Computed values

Within HSE06 + one-dimensional multiphonon theory, a V_Ti center in anatase titanium dioxide (space group I4₁/amd) (net spin 1 μB at charge -1 and 0 μB at charge -2, in a metastable form at charge -2) (remark: one charge is never the lowest (negative U); such values missed their lab check badly, and real capture can be far faster) is found to have a σ_n (direct multiphonon, 300 K, q = -1) of 1.9e-16 cm², a σ_n (direct multiphonon, 150 K, q = -1) of 1.8e-16 cm², a σ_n (direct multiphonon, 450 K, q = -1) of 1.8e-16 cm², a C_n (300 K, direct multiphonon capture, defect charge q = -1 before capture) of 2.4e-09 cm³/s and an E_σ for electron capture near 300 K, initial charge state q = -1 of 0.00 eV. Within ωB97M-V/C-PCM//B3LYP-D4, the wet-etch step in which H₃PO₄ in water breaks the Si-O bond of the SiO₂ cluster model Si(OH)₃-OSi(OH)₃ (4 further explicit waters, etchant at 1 mol/L, associative path) (remark: this method missed its lab check) is found to have a free energy of activation ΔG_act (25 °C, max. rise from reactants or any prior minimum) of 76.2 kJ/mol and a common logarithm of the transition-state theory (TST) rate per bond per second in 1 molar etchant at 25 °C of -0.6. An O atom (bonded to 2 Ga and 1 Zn; 2.60 Å from the defect) at an O vacancy with one H 2.5 Å away (charge -1; as H on metal; the missing O was bonded to 2 In, 1 Ga and 1 Zn; the metals nearest to the vacant site are In at 1.8 Å, In at 1.9 Å, Ga at 2.3 Å, Zn at 2.5 Å and Zn at 3.7 Å) in amorphous 1:3:2 indium-gallium-zinc oxide was studied in LAK on r2SCAN geometries (remark: such values missed their lab check; a learned potential made the glass; metals trap two of the electrons, and in HSE06 such forms are almost never as stable as charge +1), where its electric quadrupole coupling constant C_Q of the O-17 nucleus equals -4.44 MHz. Within r²SCAN, an In atom (neighbours O at 2.07, 2.07, 2.07, 2.11 and 2.34 Å; nearest metal Ga at 3.09 Å) in amorphous In-Ga mixed oxide with a molar In-to-Ga ratio of 2:1 (defect-free, quenched sample 6) (remark: not checked against measurements; a learned potential made the glass) is found to have an initial-state In 1s core-level shift (CLS) from the mean In binding energy in the defect-free film of -0.01 eV.